Computed values

Mo(C6H6)2(g) + 6 CH3CH(CH3)OH(g) → Mo(s) + 6 CH3C(CH3)O(g) + 6 C2H4(g)
functional: CCSD(T) with measured sublimation enthalpies
reaction enthalpy at 298 K: 3.47 eV

reaction Ru(Me-amd)2(CO)2(g) + 2 AlH3(N(CH3)3)(g) → Ru(s) + 2 AlH2(Me-amd)(g) + 2 N(CH3)3(g) + 2 CO(g) + H2(g), Me-amd: N,N'-dimethylacetamidinate
functional: CCSD(T) with measured sublimation enthalpies
reaction enthalpy at 298 K: -0.14 eV